First-principles data

| crystal | space group | case | method | remark | surface energy [J/m2] |
|---|---|---|---|---|---|
| CuAlSe2(101) slab | #84 | slab thickness = 16.7 Å | PBEsol | - | 0.4 |
| ScPt2Zn(110) slab | #123 | slab thickness = 7.0 Å | HSE06 | doubtful: it includes the strain energy of another functional's geometry | 1.2 |
| ordered Cd0.6Zn0.4S0.2Se0.8(11-20) slab | #160 | slab thickness = 8.3 Å | MACE-MPA-0+D3(BJ) (machine-learned potential) | - | 0.5 |
| CaAg3In(100) slab | #107 | slab thickness = 4.1 Å | HISS+SOC | doubtful: it includes the strain energy of another functional's geometry | 0.7 |
| PdTeSe(010) slab | #11 | slab thickness = 7.8 Å | HSE12s | doubtful: it includes the strain energy of another functional's geometry | 0.6 |
| AgCrTe2(10-10) slab | #166 | slab thickness = 5.7 Å | r2SCAN | - | 0.5 |
| FrTlCl3(110) slab | #225 | slab thickness = 11.7 Å | HISS | doubtful: it includes the strain energy of another functional's geometry | 0.1 |
| Ge3SeTe2(11-20) slab | #156 | slab thickness = 8.2 Å | LAK | doubtful: it includes the strain energy of another functional's geometry | 0.2 |